Relaxed structures from a DFT study of an O vacancy near the interface of orthorhombic HfO2(100) on amorphous SiO2

They can include metastable forms and reference structures, such as a clean host or a free molecule. Learned potentials proposed many of the starting structures, and made any amorphous part.

A periodic cell (Hf50O173Si37, charge +2), relaxed in r2SCAN:
260
Lattice="11.2608 0 0 0.0512 11.2991 0 0 0 25.829" pbc="T T T"
O 9.63 8.022 0.025
O 11.15 10.244 0.038
O 6.689 1.118 0.114
O 2.842 6.064 0.06
O 9.266 1.922 0.249
O 4.93 7.679 0.204
O 0.358 6.832 0.252
O 7.235 8.886 0.277
O 4.854 4.185 0.362
O 2.433 10.973 0.374
Hf 2.379 1.872 0.939
Hf 9.061 4.153 0.896
Hf 1.085 5.026 0.941
Hf 3.555 9.375 1.103
Hf 4.592 5.908 1.24
Hf 11.242 8.603 1.204
Hf 6.799 10.736 1.239
Hf 5.861 2.828 1.304
Hf 10.405 0.644 1.417
Hf 8.178 7.411 1.402
O 8.744 10.743 1.742
O 4.21 1.636 1.756
O 10.855 3.738 1.792
O 6.526 6.218 1.845
O 1.861 8.461 1.856
O 0.933 1.12 2.421
O 1.998 3.419 2.412
O 7.65 3.358 2.356
O 5.31 10.087 2.376
O 8.842 5.618 2.545
O 3.15 5.595 2.575
O 4.147 7.906 2.638
O 9.873 7.934 2.556
O 6.453 1.055 2.697
O 10.983 10.226 2.669
O 0.689 6.165 2.897
O 5.263 4.041 2.985
O 7.471 8.655 2.996
O 3.012 10.711 2.994
O 9.753 1.669 3.084
Hf 4.593 0.554 3.586
Hf 0.244 2.878 3.578
Hf 7.013 5.129 3.604
Hf 2.406 7.334 3.585
Hf 9.227 9.692 3.703
Hf 5.625 8.587 3.947
Hf 7.908 1.847 3.983
Hf 3.403 4.095 3.969
Hf 10.244 6.313 3.996
Hf 1.255 10.872 3.959
O 3.471 2.002 4.43
O 10.285 4.253 4.488
O 5.788 6.524 4.46
O 1.24 8.78 4.479
O 8.058 11.095 4.51
O 0.496 1.321 4.987
O 7.258 3.588 5.01
O 9.517 8.11 5.044
O 5.035 10.349 4.992
O 2.732 5.835 5.066
O 1.653 3.574 5.185
O 8.417 5.841 5.183
O 3.913 8.082 5.239
O 10.666 10.37 5.242
O 6.132 1.328 5.278
O 9.11 2.051 5.737
O 4.638 4.277 5.691
O 0.164 6.541 5.702
O 6.907 8.822 5.679
O 2.448 11.077 5.699
Hf 2.284 1.831 6.238
Hf 4.546 6.348 6.24
Hf 0.062 8.63 6.239
Hf 6.817 10.888 6.247
Hf 9.057 4.103 6.254
Hf 10.309 0.662 6.578
Hf 5.82 2.902 6.618
Hf 1.344 5.142 6.618
Hf 8.076 7.432 6.569
Hf 3.629 9.672 6.584
O 10.886 3.982 7.136
O 6.381 6.24 7.095
O 1.895 8.557 7.123
O 4.103 1.759 7.158
O 8.628 10.812 7.156
O 0.819 1.16 7.555
O 9.857 7.959 7.625
O 5.385 10.23 7.615
O 7.597 3.454 7.672
O 3.129 5.67 7.655
O 8.733 5.695 7.808
O 4.25 7.975 7.847
O 10.986 10.2 7.803
O 6.502 1.176 7.921
O 1.982 3.4 7.885
O 0.754 6.262 8.33
O 7.494 8.556 8.336
O 9.735 1.755 8.412
O 5.228 3.972 8.395
O 3.061 10.804 8.362
Hf 2.482 7.434 8.84
Hf 4.726 0.659 8.902
Hf 0.18 2.901 8.902
Hf 6.911 5.223 8.864
Hf 9.185 9.73 8.852
Hf 10.156 6.43 9.15
Hf 1.212 10.805 9.113
Hf 7.898 1.935 9.297
Hf 3.402 4.065 9.295
Hf 5.674 8.692 9.263
O 5.668 6.597 9.677
O 1.204 8.752 9.662
O 10.246 4.353 9.776
O 3.537 1.982 9.962
O 8.235 11.231 9.957
O 0.659 1.246 10.066
O 2.725 5.858 10.223
O 9.544 8.172 10.229
O 5.152 10.455 10.202
O 7.264 3.713 10.35
O 8.364 5.978 10.387
O 10.666 10.376 10.359
O 6.15 1.459 10.565
O 1.587 3.575 10.562
O 3.855 8.207 10.557
O 4.612 4.317 11.023
O 11.259 6.584 10.986
O 6.949 8.917 10.977
O 9.102 2.215 11.139
O 2.26 10.817 11.114
Hf 2.2 1.554 11.443
Hf 8.996 4.276 11.44
Hf 4.458 6.413 11.412
Hf 0.108 8.667 11.415
Hf 6.693 10.932 11.625
Hf 9.911 0.422 11.674
Hf 1.255 5.315 11.78
Hf 8.197 7.549 11.834
Hf 5.862 3.028 12.005
O 6.364 6.356 12.162
Hf 3.312 9.477 12.316
O 10.846 4.029 12.395
O 1.769 8.245 12.357
O 0.29 1.491 12.592
O 8.415 11.03 12.586
O 3.007 5.849 12.8
O 3.455 1.02 12.943
O 9.879 8.144 12.891
O 8.755 5.763 13.011
O 5.144 10.347 13.044
O 10.929 10.318 12.984
O 6.067 1.259 13.078
O 7.415 3.761 13.121
Si 0.367 2.935 13.243
O 1.976 3.3 13.152
O 4.594 7.737 13.18
O 4.594 3.448 13.566
Si 6.076 7.223 13.575
O 7.286 8.241 13.574
Si 4.776 0.507 13.738
O 0.797 5.834 13.752
Si 10.305 9.237 14.025
Si 7.708 5.082 14.062
Si 3.206 3.533 14.322
Si 2.274 6.142 14.285
O 2.7 9.883 14.255
O 6.439 5.977 14.611
O 11.193 2.918 14.759
O 0.297 8.725 14.904
O 2.892 4.896 15.131
O 2.504 7.43 15.231
Si 1.868 8.925 15.213
O 9.195 9.476 15.205
O 4.739 0.634 15.375
O 2.901 2.399 15.451
O 8.5 4.705 15.458
Si 4.112 1.8 16.333
Si 10.884 2.789 16.252
O 9.426 7.046 16.336
O 9.66 1.802 16.549
O 5.199 3.011 16.558
Si 9.148 8.65 16.593
Si 9.214 5.488 16.661
O 1.751 9.512 16.806
O 10.535 4.396 16.929
O 0.726 2.658 17.436
O 7.744 8.917 17.387
O 10.391 9.154 17.55
O 7.597 2.862 17.6
O 3.603 1.408 17.844
Si 6.097 3.399 17.834
Si 0.554 9.832 17.794
Si 8.841 1.951 17.959
O 6.18 4.984 18.18
O 8.724 5.376 18.179
O 0.316 0.074 18.364
Si 11.103 3.611 18.425
O 8.465 0.537 18.588
Si 7.068 8.732 18.868
O 9.852 2.772 18.989
O 5.548 2.589 19.113
Si 7.388 5.644 19.059
O 5.468 8.926 19.149
Si 4.162 1.792 19.336
O 7.337 7.215 19.285
O 0.643 4.484 19.405
O 0.893 9.457 19.505
O 1.429 6.947 19.616
O 7.791 9.734 19.915
Si 0.282 11.022 19.964
O 4.497 0.429 20.109
Si 8.537 11.14 20.055
O 3.258 2.677 20.381
Si 1.249 5.551 20.43
O 7.554 4.955 20.487
Si 1.643 8.295 20.464
O 3.163 8.761 20.517
O 10.067 10.84 20.492
Si 4.791 8.739 20.63
O 2.693 5.133 20.927
O 1.129 0.43 21.043
O 7.905 0.868 21.125
O 5.132 4.314 21.188
O 5.274 7.381 21.345
Si 3.609 3.907 21.43
O 0.199 5.737 21.623
Si 4.675 0.121 21.697
Si 6.617 4.564 21.749
O 5.228 9.896 21.67
O 0.787 8.248 21.829
O 7.266 3.209 22.302
O 3.276 0.275 22.431
O 5.709 1.099 22.445
Si 7.235 1.613 22.386
Si 1.732 0.647 22.563
Si 0.369 6.908 22.747
O 6.527 5.724 22.869
Si 5.522 6.999 22.915
O 3.394 3.718 23.019
O 1.453 2.154 23.058
O 1.635 6.596 23.649
O 4.117 6.712 23.625
O 10.302 6.916 23.634
O 1.156 10.908 23.63
O 8.073 1.296 23.734
O 6.223 8.215 23.738
Si 2.521 2.882 24.112
Si 2.851 7.085 24.61
O 3.31 1.759 24.927
O 2.716 8.604 25.118
Si 7.901 1.925 25.208
Si 10.129 6.499 25.228
Si 5.873 8.713 25.227
Si 1.122 11.092 25.233
O 1.855 3.617 25.442
O 10.633 4.856 25.449
O 7.425 3.439 25.519
O 5.204 10.144 25.585
O 0.567 1.27 25.72
O 8.58 5.935 25.764

A periodic cell (Hf50O173Si37, charge +2), relaxed in HSE06:
260
Lattice="11.2608 0 0 0.0512 11.2991 0 0 0 25.829" pbc="T T T"
O 9.638 7.998 0.038
O 6.705 1.097 0.131
O 2.848 6.042 0.063
O 11.164 10.219 0.054
O 4.942 7.658 0.212
O 9.275 1.911 0.256
O 0.364 6.815 0.259
O 7.242 8.871 0.276
O 4.873 4.175 0.372
O 2.439 10.957 0.383
Hf 2.376 1.849 0.946
Hf 9.067 4.138 0.907
Hf 1.091 5.013 0.955
Hf 3.561 9.357 1.115
Hf 11.246 8.577 1.22
Hf 5.867 2.813 1.313
Hf 4.596 5.891 1.251
Hf 6.803 10.711 1.254
Hf 10.406 0.621 1.423
Hf 8.177 7.393 1.408
O 4.209 1.635 1.767
O 10.857 3.742 1.811
O 8.747 10.733 1.755
O 6.527 6.21 1.863
O 1.865 8.457 1.873
O 0.926 1.107 2.427
O 7.647 3.349 2.369
O 1.993 3.401 2.421
O 5.305 10.077 2.388
O 3.14 5.58 2.576
O 8.836 5.609 2.556
O 4.147 7.891 2.646
O 9.864 7.923 2.567
O 6.45 1.042 2.704
O 10.98 10.209 2.678
O 0.686 6.173 2.901
O 5.262 4.044 2.986
O 7.467 8.661 2.987
O 3.012 10.709 3
O 9.755 1.661 3.083
Hf 4.59 0.54 3.592
Hf 0.24 2.859 3.585
Hf 7.012 5.115 3.614
Hf 2.404 7.318 3.591
Hf 9.225 9.677 3.711
Hf 7.91 1.831 3.992
Hf 3.402 4.08 3.973
Hf 10.242 6.299 4.005
Hf 5.626 8.573 3.956
Hf 1.254 10.855 3.967
O 3.481 1.995 4.443
O 10.294 4.247 4.502
O 5.798 6.519 4.474
O 1.249 8.772 4.493
O 8.068 11.088 4.523
O 0.503 1.304 4.993
O 7.265 3.574 5.017
O 5.041 10.337 4.999
O 2.739 5.82 5.069
O 9.523 8.095 5.052
O 1.658 3.559 5.191
O 8.423 5.827 5.192
O 3.921 8.068 5.247
O 10.671 10.355 5.249
O 6.143 1.316 5.287
O 9.121 2.044 5.736
O 4.647 4.27 5.69
O 0.173 6.535 5.702
O 6.92 8.817 5.675
O 2.457 11.07 5.699
Hf 2.284 1.815 6.242
Hf 4.547 6.331 6.245
Hf 0.063 8.615 6.245
Hf 9.058 4.087 6.261
Hf 6.819 10.873 6.252
Hf 10.308 0.646 6.585
Hf 5.818 2.888 6.625
Hf 1.343 5.128 6.622
Hf 8.075 7.419 6.577
Hf 3.628 9.659 6.59
O 10.887 3.981 7.148
O 6.382 6.239 7.106
O 1.895 8.557 7.136
O 4.103 1.759 7.169
O 8.628 10.81 7.17
O 0.815 1.154 7.558
O 9.854 7.95 7.633
O 5.381 10.223 7.617
O 7.593 3.446 7.677
O 3.124 5.664 7.657
O 8.729 5.687 7.814
O 10.984 10.191 7.809
O 6.496 1.17 7.928
O 1.978 3.393 7.891
O 4.245 7.969 7.855
O 0.754 6.259 8.328
O 7.494 8.554 8.334
O 9.735 1.754 8.411
O 5.227 3.971 8.394
O 3.06 10.802 8.361
Hf 2.479 7.421 8.843
Hf 4.722 0.646 8.904
Hf 0.179 2.886 8.904
Hf 6.908 5.21 8.868
Hf 9.186 9.715 8.858
Hf 1.212 10.788 9.121
Hf 10.157 6.412 9.156
Hf 7.898 1.921 9.303
Hf 3.403 4.049 9.3
Hf 5.674 8.681 9.266
O 5.674 6.593 9.685
O 1.208 8.744 9.671
O 10.253 4.345 9.787
O 3.544 1.974 9.976
O 8.252 11.227 9.972
O 0.666 1.233 10.066
O 2.73 5.843 10.227
O 9.547 8.156 10.235
O 5.165 10.446 10.199
O 7.268 3.701 10.352
O 8.369 5.964 10.391
O 10.67 10.361 10.365
O 6.159 1.448 10.571
O 1.595 3.561 10.57
O 3.859 8.196 10.562
O 4.62 4.313 11.021
O 11.267 6.572 10.985
O 6.958 8.913 10.975
O 9.104 2.208 11.136
O 2.267 10.808 11.117
Hf 2.194 1.54 11.448
Hf 8.995 4.263 11.443
Hf 4.458 6.403 11.412
Hf 0.102 8.651 11.419
Hf 6.69 10.923 11.631
Hf 9.898 0.41 11.675
Hf 1.255 5.297 11.784
Hf 8.192 7.537 11.835
Hf 5.858 3.017 12.004
O 6.364 6.352 12.166
Hf 3.305 9.46 12.327
O 10.844 4.016 12.404
O 1.762 8.239 12.363
O 0.284 1.483 12.588
O 8.404 11.039 12.596
O 3.004 5.838 12.8
O 9.874 8.133 12.895
O 3.439 1.008 12.956
O 8.748 5.753 13.011
O 5.132 10.346 13.043
O 10.91 10.306 12.986
O 6.052 1.251 13.077
O 7.404 3.76 13.121
O 1.964 3.286 13.167
O 4.593 7.726 13.178
Si 0.358 2.92 13.252
O 4.579 3.43 13.557
Si 6.073 7.219 13.573
O 7.279 8.236 13.57
Si 4.764 0.502 13.74
O 0.801 5.813 13.752
Si 10.298 9.224 14.029
Si 7.696 5.081 14.058
Si 3.202 3.519 14.325
Si 2.274 6.125 14.284
O 2.701 9.862 14.266
O 6.432 5.976 14.608
O 11.163 2.883 14.76
O 0.293 8.723 14.906
O 2.896 4.884 15.13
O 2.493 7.412 15.232
Si 1.863 8.907 15.217
O 9.192 9.454 15.212
O 4.734 0.627 15.376
O 2.899 2.392 15.458
O 8.484 4.711 15.457
Si 4.108 1.789 16.335
Si 10.854 2.771 16.254
O 9.426 7.034 16.355
O 9.634 1.786 16.557
O 5.189 3.002 16.559
Si 9.149 8.637 16.603
Si 9.197 5.479 16.665
O 1.749 9.487 16.811
O 10.508 4.376 16.929
O 0.694 2.644 17.437
O 7.748 8.903 17.399
O 7.575 2.846 17.603
O 10.393 9.144 17.55
O 3.604 1.393 17.844
Si 6.081 3.394 17.833
Si 0.557 9.81 17.8
Si 8.817 1.939 17.965
O 6.168 4.978 18.176
O 8.705 5.363 18.18
O 0.327 0.048 18.377
Si 11.075 3.598 18.423
O 8.447 0.531 18.604
Si 7.063 8.718 18.875
O 9.827 2.763 18.987
O 5.527 2.597 19.112
Si 7.372 5.633 19.061
O 5.463 8.906 19.153
Si 4.157 1.782 19.335
O 7.33 7.201 19.289
O 0.608 4.467 19.409
O 0.886 9.429 19.507
O 1.407 6.917 19.615
O 7.776 9.725 19.922
Si 0.278 10.989 19.972
O 4.508 0.426 20.108
Si 8.531 11.124 20.064
O 3.247 2.655 20.38
Si 1.232 5.524 20.43
O 7.525 4.939 20.486
Si 1.632 8.262 20.46
O 3.152 8.718 20.501
O 10.059 10.807 20.483
Si 4.776 8.717 20.628
O 2.68 5.103 20.906
O 1.11 0.392 21.062
O 7.924 0.849 21.146
O 5.112 4.288 21.217
Si 3.587 3.882 21.43
O 5.267 7.371 21.354
O 0.205 5.71 21.64
Si 4.669 0.11 21.694
O 5.191 9.878 21.668
Si 6.601 4.545 21.755
O 0.781 8.219 21.825
O 7.255 3.19 22.299
O 3.271 0.289 22.422
O 5.721 1.062 22.447
Si 7.238 1.595 22.395
Si 1.722 0.623 22.574
Si 0.374 6.888 22.756
O 6.522 5.712 22.867
Si 5.521 6.988 22.92
O 3.343 3.693 23.013
O 1.419 2.121 23.075
O 4.123 6.701 23.637
O 10.311 6.892 23.647
O 1.174 10.875 23.646
O 8.072 1.292 23.745
O 1.644 6.602 23.655
O 6.221 8.203 23.744
Si 2.489 2.857 24.117
Si 2.86 7.072 24.623
O 3.289 1.744 24.928
O 2.731 8.585 25.138
Si 7.908 1.909 25.222
Si 10.136 6.481 25.241
Si 5.877 8.694 25.234
Si 1.13 11.068 25.245
O 7.431 3.418 25.537
O 1.842 3.593 25.454
O 10.636 4.843 25.468
O 5.212 10.122 25.604
O 0.568 1.24 25.729
O 8.589 5.918 25.778

A periodic cell (Hf50O173Si37, charge +1, net moment 1 μB), relaxed in HSE06:
260
Lattice="11.2608 0 0 0.0512 11.2991 0 0 0 25.829" pbc="T T T"
O 9.644 7.985 0.017
O 6.707 1.1 0.146
O 2.85 6.039 0.062
O 11.167 10.218 0.061
O 4.943 7.668 0.223
O 9.272 1.923 0.283
O 0.368 6.805 0.252
O 7.245 8.871 0.276
O 4.858 4.168 0.399
O 2.446 10.953 0.391
Hf 2.381 1.855 0.944
Hf 9.069 4.14 0.934
Hf 1.093 5.003 0.952
Hf 3.559 9.339 1.105
Hf 11.244 8.567 1.212
Hf 5.866 2.814 1.338
Hf 4.591 5.896 1.254
Hf 6.8 10.709 1.261
Hf 10.408 0.621 1.436
Hf 8.178 7.389 1.401
O 4.206 1.629 1.778
O 10.86 3.742 1.831
O 8.745 10.733 1.76
O 6.528 6.201 1.865
O 1.862 8.451 1.873
O 0.927 1.108 2.44
O 7.649 3.346 2.397
O 1.996 3.402 2.425
O 5.3 10.075 2.392
O 3.146 5.58 2.587
O 8.834 5.609 2.567
O 9.859 7.921 2.559
O 6.445 1.039 2.718
O 4.144 7.89 2.651
O 10.979 10.204 2.683
O 0.685 6.176 2.908
O 5.264 4.033 3.011
O 7.463 8.657 2.988
O 3.006 10.704 3.019
O 9.755 1.656 3.099
Hf 4.58 0.536 3.601
Hf 0.241 2.858 3.6
Hf 7.01 5.115 3.63
Hf 2.401 7.319 3.6
Hf 9.222 9.674 3.716
Hf 7.906 1.829 4.01
Hf 3.401 4.08 3.988
Hf 10.242 6.298 4.015
Hf 5.623 8.574 3.965
Hf 1.249 10.854 3.979
O 3.476 1.994 4.455
O 10.293 4.247 4.515
O 5.793 6.519 4.481
O 1.245 8.77 4.501
O 8.063 11.083 4.53
O 0.499 1.304 5.01
O 7.261 3.576 5.036
O 5.038 10.338 5.009
O 2.734 5.821 5.079
O 9.52 8.092 5.053
O 1.656 3.559 5.205
O 8.421 5.826 5.203
O 6.143 1.317 5.303
O 3.919 8.07 5.256
O 10.667 10.354 5.259
O 9.117 2.044 5.75
O 4.64 4.271 5.706
O 0.169 6.534 5.713
O 6.916 8.815 5.681
O 2.45 11.07 5.714
Hf 2.277 1.815 6.26
Hf 9.052 4.089 6.279
Hf 4.539 6.334 6.263
Hf 0.058 8.615 6.26
Hf 6.811 10.873 6.268
Hf 10.304 0.646 6.604
Hf 5.813 2.889 6.646
Hf 1.339 5.13 6.643
Hf 8.068 7.417 6.591
Hf 3.62 9.658 6.608
O 6.376 6.235 7.117
O 1.89 8.551 7.145
O 4.093 1.76 7.182
O 10.88 3.983 7.165
O 8.624 10.808 7.174
O 0.811 1.156 7.58
O 9.847 7.95 7.638
O 5.373 10.224 7.629
O 7.587 3.449 7.694
O 3.118 5.668 7.668
O 8.725 5.686 7.828
O 10.979 10.193 7.821
O 6.483 1.175 7.942
O 1.969 3.399 7.914
O 4.237 7.969 7.867
O 0.747 6.261 8.341
O 7.484 8.55 8.339
O 9.727 1.759 8.419
O 5.218 3.966 8.413
O 3.05 10.8 8.376
Hf 4.708 0.655 8.929
Hf 0.171 2.887 8.927
Hf 6.9 5.214 8.894
Hf 2.474 7.416 8.867
Hf 9.175 9.715 8.872
Hf 1.205 10.791 9.147
Hf 10.152 6.412 9.177
Hf 7.887 1.927 9.323
Hf 3.398 4.039 9.338
Hf 5.666 8.681 9.286
O 5.658 6.593 9.694
O 1.198 8.744 9.679
O 10.264 4.348 9.818
O 3.513 1.967 9.994
O 8.225 11.227 9.957
O 0.631 1.234 10.096
O 2.714 5.835 10.245
O 9.544 8.153 10.239
O 5.155 10.451 10.21
O 7.263 3.71 10.376
O 8.364 5.964 10.397
O 10.651 10.359 10.369
O 6.149 1.462 10.588
O 1.588 3.549 10.604
O 3.853 8.198 10.575
O 4.621 4.311 11.04
O 11.256 6.566 11.011
O 6.956 8.92 10.974
O 9.094 2.209 11.139
O 2.234 10.813 11.133
Hf 4.435 6.402 11.44
Hf 0.095 8.652 11.436
Hf 2.152 1.558 11.497
Hf 8.992 4.267 11.475
Hf 6.692 10.929 11.636
Hf 9.921 0.426 11.683
Hf 1.22 5.27 11.831
Hf 8.183 7.539 11.85
Hf 5.871 3.035 12.053
O 6.35 6.354 12.163
Hf 3.288 9.477 12.347
O 1.762 8.24 12.362
O 10.812 3.997 12.48
O 0.265 1.498 12.617
O 8.413 11.046 12.582
O 2.982 5.819 12.819
O 9.854 8.168 12.903
O 3.427 0.973 12.96
O 8.747 5.775 12.997
O 5.139 10.335 13.042
O 10.932 10.314 12.973
O 6.046 1.25 13.086
O 1.908 3.273 13.235
O 7.432 3.773 13.166
O 4.585 7.704 13.204
Si 0.286 2.902 13.391
O 4.539 3.408 13.555
Si 6.073 7.196 13.588
O 7.265 8.233 13.573
Si 4.762 0.488 13.744
O 0.786 5.818 13.773
Si 10.287 9.266 14.034
Si 7.768 5.094 14.119
Si 2.259 6.107 14.315
O 2.69 9.851 14.279
Si 3.174 3.502 14.354
O 6.456 5.961 14.614
O 11.04 2.774 14.874
O 0.274 8.736 14.905
O 2.899 4.873 15.154
O 2.478 7.405 15.24
Si 1.843 8.897 15.23
O 9.179 9.586 15.183
O 4.738 0.597 15.375
O 2.893 2.344 15.459
O 8.613 4.811 15.473
Si 0.009 1.749 16.124
Si 4.117 1.764 16.334
O 9.341 7.201 16.307
O 5.159 3.003 16.517
O 9.739 1.377 16.552
Si 9.091 8.773 16.582
Si 9.36 5.626 16.661
O 1.741 9.454 16.824
O 10.803 4.95 16.967
O 0.735 2.649 17.268
O 7.593 2.751 17.323
O 7.691 9.054 17.379
O 10.344 9.27 17.532
Si 6.158 3.347 17.731
O 3.656 1.352 17.847
Si 8.885 1.941 17.803
Si 0.549 9.823 17.798
Si 11.133 3.773 18.044
O 6.205 4.922 18.111
O 8.698 5.455 18.116
O 0.417 0.059 18.402
O 9.839 2.964 18.625
O 8.434 0.672 18.678
Si 7.023 8.786 18.851
O 5.636 2.551 19.039
Si 7.372 5.666 18.974
O 7.235 7.242 19.182
O 5.426 8.981 19.169
Si 4.249 1.776 19.314
O 0.682 4.315 19.304
O 0.849 9.389 19.5
O 1.361 6.853 19.56
O 7.766 9.77 19.905
Si 0.297 10.972 19.982
O 4.592 0.436 20.123
Si 8.538 11.167 20.059
O 3.329 2.647 20.345
Si 1.198 5.412 20.321
O 7.516 5.016 20.434
Si 1.597 8.185 20.415
O 3.115 8.664 20.476
O 10.068 10.812 20.458
Si 4.736 8.727 20.628
O 2.658 5.079 20.874
O 1.125 0.348 21.088
O 7.963 0.82 21.22
O 5.114 4.325 21.184
O 5.258 7.386 21.347
Si 3.596 3.887 21.391
O 0.205 5.618 21.58
Si 4.687 0.127 21.711
Si 6.612 4.579 21.694
O 5.114 9.869 21.707
O 0.764 8.133 21.794
O 7.256 3.213 22.235
O 3.29 0.36 22.426
Si 7.251 1.623 22.401
O 5.747 1.055 22.484
Si 1.732 0.626 22.583
Si 0.376 6.786 22.702
O 6.529 5.72 22.841
Si 5.52 6.989 22.904
O 3.352 3.673 22.981
O 1.405 2.117 23.093
O 1.641 6.544 23.636
O 4.129 6.697 23.639
O 10.324 6.813 23.623
O 6.222 8.197 23.745
O 1.204 10.869 23.66
O 8.084 1.361 23.764
Si 2.498 2.861 24.102
Si 2.845 7.049 24.602
O 3.294 1.754 24.934
O 2.719 8.562 25.13
Si 7.905 1.928 25.247
Si 10.143 6.461 25.227
Si 5.879 8.694 25.231
Si 1.137 11.066 25.254
O 1.848 3.597 25.446
O 10.636 4.825 25.486
O 7.417 3.43 25.581
O 5.214 10.122 25.605
O 0.57 1.237 25.743
O 8.595 5.908 25.784
